DFT results

Ni7O8 (No. 225) | r²SCAN+U+rVV10 | formation enthalpy -1.16 eV/atom
Fe2Co3Al (P-3m1), double counting: fixed, kelvin: 600 | r²SCAN+DMFT at 600 K with a fixed double counting | magnetic-ion share of the DMFT DOS at the gap edge where that share is smaller (0 if gapless or if a wide band sets the gap) 0.00 %
Lu12OsTa3O28 (C2) | r2SCAN meta-GGA | maximum on-site magnetic moment 1.36 μ_B | μ_0M_s 0.00 T | lowest energy among non-FM spin configurations, referenced to FM -3 meV per magnetic atom
Rh6CaSb4 (No. 187) | r²SCAN+rVV10 | mass per unit volume 9.61 g/cm^3 | energy above the convex hull of competing phases -19 meV/atom | cohesive energy 4.97 eV/atom | total density of states (TDOS) at EF 0.49 per eV per atom
ZnTa2N4 (Cc), no spin | r2SCAN meta-GGA | mass per unit volume 9.58 g/cm^3 | cohesive energy 6.22 eV/atom
TaCo2B2 (I4/mmm) | r2SCAN meta-GGA | mass per unit volume 11.23 g/cm^3 | energy above the convex hull of competing phases 4 meV/atom | cohesive energy 6.46 eV/atom | total density of states (TDOS) at EF 0.49 per eV per atom
PtLaCa (No. 123) | r2SCAN meta-GGA | formation enthalpy -0.88 eV/atom
YAlO3 (yttrium orthoaluminate) (No. 62), (100)-oriented surface | r²SCAN+rVV10 | E_surf 1.92 J m⁻²
InSiSe3 (No. 148) | G0W0@r²SCAN | calculated Eg^G₀W₀ 1.89 eV
MgSr3Se4 (No. 123) | r²SCAN+rVV10 | shear modulus of elasticity 32 GPa | tensile modulus 79 GPa
CsVOF4 (cesium oxotetrafluorovanadate(V)) (No. 62) | G0W0 with spin-orbit coupling | calculated bandgap energy 7.13 eV
Tc2NbZr(111) surface (No. 225) | r2SCAN meta-GGA | E_surf 2.87 J m⁻²